compound	space group	system	method	remark	E_surf [J/m²]
HgCd2Te3	Cmc21	(110) surface	r2SCAN+rVV10	-	0.28
BaBPO5	P3221	(21-30) surface	r2SCAN meta-GGA	-	0.66
dysprosium platinum silicide DyPt2Si2	P4/nmm	(100) facet	r2SCAN meta-GGA	-	1.41
Li4CoTeO6	C2	(131) facet	r2SCAN meta-GGA	may be polar	0.90
alpha-Ta5Si3	I4/mcm	(321) facet	r2SCAN meta-GGA	-	2.66
intermetallic Hg5Pb	Pmmn	(101) facet	r2SCAN+rVV10	-	0.50
Ba10Bi7Nb3O30	P-1	(211) surface	r2SCAN+rVV10	-	0.74
potassium manganese chromium selenide K2MnCr2Se6	C2/m	(131) facet	r2SCAN meta-GGA	-	0.36
Ta2NiAs	P21/m	(001) surface, no spin	DFT (PBEsol)	-	2.31
Sc6SbSe4	Cmcm	(130) facet	DFT (PBEsol)	-	0.69
lanthanum gallium telluride LaGaTe2	Cmcm	(010) facet	r2SCAN+rVV10	-	0.49
calcium magnesium oxide Ca3MgO	Pm-3m	(310) facet	r2SCAN meta-GGA	-	0.72